AuGaSiF₆ (space group P4̄2₁m) by r²SCAN => formation energy from the elements -2.65 eV per atom
WNi3P5 (space group Pmn21) by r2SCAN+rVV10 => formation energy from the elements -0.42 eV per atom
GaTiSbO₆ (space group P4₂nm) by r2SCANh => formation energy from the elements -2.32 eV per atom
MnCuP (space group Pnma) by r²SCAN => formation energy from the elements -0.38 eV per atom
Be₃Bi₂P₄ (space group P2) by r2SCAN+rVV10 => formation energy from the elements -0.19 eV per atom
Ni₃C₂ (space group P3̄m1) by r²SCAN => formation energy from the elements 0.56 eV per atom
AlSbF₈ (space group C2/m) by r²SCAN => formation energy from the elements -2.96 eV per atom
Ga₅RuO₄ (space group P2/m) by r²SCAN => formation energy from the elements -1.34 eV per atom
Co3ZrO5 (space group P63mc) by r2SCAN+U => formation energy from the elements -2.02 eV per atom
TaSi (space group Pnma), no spin by r²SCAN => formation energy from the elements -0.42 eV per atom
CuNiFeSnO₅ (space group Pmn2₁) by r2SCAN+U => formation energy from the elements -1.46 eV per atom
CaSn₂ (space group R3̄m) by r2SCAN+rVV10 => formation energy from the elements -0.57 eV per atom
MoCuSi₂ (space group Immm) by r²SCAN => formation energy from the elements -0.02 eV per atom
Bi₂FeTe₅ (space group C2/m) by r2SCAN+rVV10 => formation energy from the elements -0.12 eV per atom
Lu₂ZnO₄ (space group Fddd) by r²SCAN => formation energy from the elements -3.09 eV per atom
CaPt₃P₂F₂ (space group C2/m), no spin by r²SCAN => formation energy from the elements -1.86 eV per atom
CsZr₃F₁₃ (space group R3̄m) by r2SCAN+rVV10 => formation energy from the elements -3.97 eV per atom
Zn₃Sn₃P₄ (space group P1̄) by r2SCAN+rVV10 => formation energy from the elements -0.20 eV per atom
ZrMoGa₃ (space group I4/m), no spin by r²SCAN => formation energy from the elements -0.28 eV per atom
CoPtGa₂Te₆ (space group P2₁/m) by r2SCAN+rVV10 => formation energy from the elements -0.34 eV per atom
TaNb2Te5 (space group C2/m) by r2SCAN+rVV10 => formation energy from the elements -0.48 eV per atom
CuCoB₂O₅ (space group P1̄) by r2SCAN+U => formation energy from the elements -1.91 eV per atom
InSbO₃ (space group P4₁) by r2SCAN+rVV10 => formation energy from the elements -1.64 eV per atom
Mg₃IrO₅ (space group P4̄2₁m) by r²SCAN => formation energy from the elements -2.20 eV per atom